r2SCAN run on Sb5Se (Cm) finished: heat of formation = 0.03 eV per atom
r²SCAN+rVV10 run on BaAl3Si (I4mm) finished: heat of formation = -0.29 eV per atom
HSE06 run on CaThNb2O8 (C2) finished: heat of formation = -3.23 eV per atom
r2SCAN run on CuAl3As2Se2 (P-4m2) finished: heat of formation = -0.68 eV per atom
HSE06 run on Cu2CdSnTe3Se (Cm) finished: heat of formation = -0.38 eV per atom
r2SCAN run on NiZnAl4 (I4_1/amd) finished: heat of formation = -0.27 eV per atom
r2SCAN run on Nb5Se2S2 (C2/m) finished: heat of formation = -0.92 eV per atom
HSE06 run on HgGaON (Pca2_1) finished: heat of formation = -0.41 eV per atom